Computed values

compound & space group & theory & orbital magnetic moment of technetium with spins along c [μB] & orbital magnetic moment of fluorine with spins along c [μB] & Tc orbital magnetic moment (spin quantization axis along [1 $\bar{1}$ 0]) [μB] & F orbital magnetic moment (spin quantization axis along [1 $\bar{1}$ 0]) [μB] \\
\hline
trigonal NaLiTcF$_6$ & No. 163 & r²SCAN with spin–orbit coupling & -0.055 & 0.003 & -0.050 & 0.003 \\